Simulation summary

BaNiHfS$_3$ (space group P2$_1$/m, no. 11) by r2SCAN => D(E$_F$) 0.14 per eV per atom
MgAlSi (space group Pnma, no. 62) by r2SCAN => D(E$_F$) 0.24 per eV per atom
La2IrPdSi4 (space group Amm2) by r2SCAN => D(E$_F$) 0.43 per eV per atom
Ni$_9$AlSb$_2$ (space group P4/mmm, no. 123) by r2SCAN => D(E$_F$) 0.37 per eV per atom
Ba$_2$Au$_7$Ga (space group P$\bar{4}$m2, no. 115) by r2SCAN => D(E$_F$) 0.31 per eV per atom
La$_2$Rh$_4$BiSb$_3$ (space group P$\bar{4}$m2, no. 115) by r2SCAN => D(E$_F$) 0.55 per eV per atom
CaMg$_5$Ag$_6$ (space group Immm, no. 71) by r2SCAN => D(E$_F$) 0.29 per eV per atom
TlSe-type In$_{0.5}$Ga$_{0.5}$Se (space group I4/mcm, no. 140) by r2SCAN+rVV10 => D(E$_F$) 0.030 per eV per atom